Calculations on Pd2Sn2S15 (space group P1) with derived from the RPA on formation and cohesion (on r2SCAN's orbitals) yield a RPA formation energy per S atom of -0.28 eV.

Calculations on InAlSi2S6 (space group P1) with derived from the RPA on formation and cohesion (on r2SCAN's orbitals) yield a RPA formation energy per S atom of -1.49 eV.

With derived from the RPA on formation and cohesion (on r2SCAN's orbitals), we obtain for RuTa3S8 (space group Imm2) a RPA formation energy per S atom of -1.47 eV.

With derived from the RPA on formation and cohesion (on r2SCAN's orbitals), we obtain for AgCu3S8 (space group R-3) a RPA formation energy per S atom of -0.17 eV.

With derived from the RPA on formation and cohesion (on r2SCAN's orbitals), we obtain for I-Cu2WS4 a RPA formation energy per S atom of -0.83 eV.